Simulation summary

1 ML pseudomorphic Al/Ru(0001) by r²SCAN+rVV10 (remark: the added element's arrangement is assumed) => d-band center ε_d (top-layer Ru, vs. E_F) -1.91 eV
dissociative electron attachment to gas-phase RhF6 yielding F⁻ and RhF5 by r²SCAN-D4//ωB97X-D3(BJ) (remark: not checked against measurements) => thermochemical threshold at 0 K -0.56 eV
free-standing (100) slab of cubic (Fm-3m) HfO2 with 5 cation layers, no adsorbates, symmetry imposed by HSE06 on r²SCAN+rVV10 geometries (remark: not checked against measurements; keeps its phase only while its symmetry is held; the k-mesh can miss a band edge) => E_vac − E_VBM averaged over both surfaces 8.33 eV, EA (average of both surfaces) 3.35 eV, calculated electronic band gap (counting any surface states) 4.98 eV
TiO2 (anatase, (101) surface, no adsorbates), ordered monolayer of the thiol C2H6S (R-SH → RS* + H*, R = ethyl, H* on a surface anion), 3.45 molecules/nm², 2 per cell by BEEF-vdW on rev-vdW-DF2 geometries (remark: this kind of calculation missed its lab check; such changes were mostly too negative; protons moved, so the layer isn't quite the equation's product) => work function change upon coating (vacuum level shift, no band bending) -1.54 eV
carborundum [F-43m, no. 216], tin on a silicon site at a coherent twin boundary (CTB) on (111), rotation-type twin, total supercell charge 0 by r2SCAN => net atomic charge of Sn from Bader analysis, site nearest the fault plane 1.60 e, nearest-neighbor distance of Sn on the site nearest the fault plane 2.091 Å, Bader charge on Sn in the bulk-like region far from the fault 1.61 e, distance between Sn and its closest neighboring atom, far from the fault 2.089 Å, relaxation volume far from the fault 9.7 Å³
reaction Sc(CH3NCH2)(N(CH3)2)* → Sc(N(CH3)2)* + CH3NCH2* on Al/Sc-terminated Al3Sc(111) by rev-vdW-DF2 (remark: this method puts whole depositions too far uphill) => Δ_rE for separately adsorbed species 0.20 eV
gaseous CF3OO, name: trifluoromethylperoxyl radical by r²SCAN-D4//ωB97X-D3(BJ) (remark: this method's mean absolute error is over its lab check's limit) => adiabatic electron affinity E_ea 2.24 eV
NiCl⁻ formation by electron attachment to gas-phase NiOCl with loss of a neutral oxygen atom by ωB97M-V//ωB97X-D3(BJ) (remark: not checked against measurements; unsure, as CCSD(T) disagrees; a ground state's spin is unsure) => thermochemical threshold at 0 K 1.89 eV